First-principles data

We ran r2SCAN+rVV10 on PtSbSe (P213) and found that its B<sub>0</sub> is 113 GPa.

We ran r2SCAN on Ti<sub>3</sub>NbIr<sub>2</sub> (Pmmm, No. 47) and found that its surface energy weighted by Wulff facet area fractions is 2.21 J/m², its dominant facet family's share of the equilibrium crystal shape (ECS) area is 29.2 %, its flatness of the crystal's equilibrium form is 1.03, its elongation of the Wulff polyhedron is 1.06, its ECS sphericity is 0.94 and its 5 nm particle formation energy is -0.399 eV per atom.

When the (20-1) TlIn<sub>3</sub>S<sub>5</sub> surface (C2/m, No. 12) is calculated with r2SCAN, the E<sub>surf</sub> is 0.31 J/m².

We ran HSE06 on Ag<sub>2</sub>CdSnS<sub>4</sub> (I-4, No. 82) and found that its cell volume per atom is 24.8 A^3/atom.

We ran r2SCAN on Li<sub>8</sub>Te<sub>2</sub>O<sub>9</sub> (P-1, No. 2) and found that its cell volume per atom is 10.6 A^3/atom.

We ran r2SCAN on α-Ce (Fm-3m) (no spin) and found that its formation energy from the elements is 0.00 eV per atom.

When ZnGa<sub>7</sub>Al<sub>8</sub>Sb<sub>16</sub> (P1, No. 1) is calculated with HSEsol, the ρ is 4.97 g/cm³ and the energy above the convex hull of competing phases is 17 meV atom⁻¹.

When Y2O2(O2) (C2/m) is calculated with G₀W₀@r2SCAN, the calculated difference between the direct and fundamental G0W0 band gaps without excitonic effects is 0.13 eV.